{"compound": "Ga1 In1 Se2", "system": "Pb incorporated on the Ga sublattice (PbGa) in a sheet, 1-in-9 replacement", "method": "PBEsol", "remark": "doubtful", "work function φ [eV]": 4.68}
{"compound": "L11 NiCu(10-10) surface", "system": "slab thickness = 5.0 Å", "method": "LDA", "calculated band gap [eV]": 0.00}
{"compound": "Ir1 Ru1 Si2", "system": "(110)-oriented slab, thickness: approx. 15 Å", "method": "PBEsol", "density of states within about 0.2 eV of the Fermi energy [states/eV per atom]": 0.463}
{"compound": "Al4 P3 Sb1", "space_group": "P1, no. 1", "system": "Ge incorporated on the P sublattice (GeP) (site 2 of 3), 1-in-12 replacement", "method": "LDA", "remark": "doubtful: it includes the strain energy of another functional's geometry", "substitutional energy [eV]": 1.91}
{"compound": "Pb2Si", "space_group": "Imm2", "method": "PBE", "formation enthalpy [eV atom⁻¹]": 0.40}
{"compound": "Ge2STe", "space_group": "Cm", "system": "(010) surface, 4.0 Å film", "method": "WC", "electron affinity χ [eV]": 3.88}
{"compound": "TaNbC", "space_group": "P3m1", "system": "(11-20) surface, 7.8 Å film", "method": "PBE", "density of states within about 0.2 eV of the Fermi energy [states/eV per atom]": 0.637}
{"compound": "Ge2 Ir3 Pt1 Si2", "space_group": "Pm, no. 6", "method": "PBEsol", "mean separation ⟨d⟩ between iridium and its 10 closest neighbors [Å]": 2.676}